DFT results

Within r2SCAN, N occupying the oxygen site in a-InGaZnO4 cooled from the melt at 3 K/ps (charge -1, as a nitride ion, with N bonded to Ga at 1.87 Å, Zn at 1.94 Å, In at 2.07 Å, In at 2.15 Å) (remark: a learned potential made the glass) is found to have an ω_max of the defect (harmonic, host fixed) of 689 1/cm and an AIM charge q(N) of that atom of -1.55 e.